Calculated properties

The reaction O-H* + Al(iBu)3 → O-Al(iBu)2* + isobutane (first ligand exchange) on hydroxylated α-Al2O3(0001), with 15.3 bridging OH per nm² (1.37 nm² cell) was studied in r²SCAN+rVV10, where its Al–O interatomic distance for the new bond in the product structure equals 1.78 Å. Within r²SCAN+rVV10, the reaction O-H* + O-AlMe(OiPr)* → (O)2Al(OiPr)* + CH4 (later ligand exchange; following O-H* + AlMe2(OiPr) → O-AlMe(OiPr)* + CH4; the grafted Al is bonded to one O and one OH of the surface) on α-cristobalite SiO2(101) surface with 4.9 single silanol groups/nm² (1.63 nm² cell) is found to have an Al–O interatomic distance for the new bond in the product structure of 1.72 Å.